First-principles data

Ta(110) with 4.9 Cl/nm² on the terrace, etch step *TaCl3 + *Cl → TaCl4(g) (the Ta is an adatom, and takes Cl from the terrace), 1.23 nm² cell by transition-state theory on r²SCAN+rVV10 (remark: not checked against measurements; a higher saddle may lie on the way; the products lie above the transition state) → log10(k/s⁻¹) for barrier crossing at 25 °C 4.5, log10(k/s⁻¹) for barrier crossing at 250 °C 8.0, log10(k/s⁻¹) for barrier crossing at 600 °C 9.8